Simulation summary

crystal & system & functional & remark & quadrupole coupling C_Q of ¹⁷O [MHz] & field-gradient asymmetry η \\
\hline
low-density amorphous InGaZnO4 (5.53 g/cm³) & O atom (bonded to 3 In and 1 Zn; 3.33 Å from the defect) at interstitial H (charge -1; as H on metal; nearest metals In at 1.8 Å, In at 2.0 Å, In at 3.3 Å, Zn at 3.4 Å and Ga at 3.4 Å) & DFT-r2SCAN & such values missed their lab check; a learned potential made the glass; usually not the lowest form at this charge & 3.69 & 0.30 \\